## Bi2 Sb1 Te3 (P3m1, #156)
PET-OMAD-S+D3(BJ) (machine-learned potential) results
remark: without LO-TO splitting
top zone-centre optical mode: 161 1/cm

## CuAl2-type Zr₂Fe, uniaxial [100] strain of +1%
DFT (PBEsol) results
remark: without LO-TO splitting
top zone-centre optical mode: 254 1/cm

## Al1 As1 In1 Sb1 (Pmm2, #25), under biaxial strain of -1.2% in the (001) plane
DFT (PBE) results
remark: without LO-TO splitting
top zone-centre optical mode: 323 1/cm

## Cs4HgP2 (R-3m)
PET-OMAD-S (machine-learned potential) results
remark: without LO-TO splitting
top zone-centre optical mode: 322 1/cm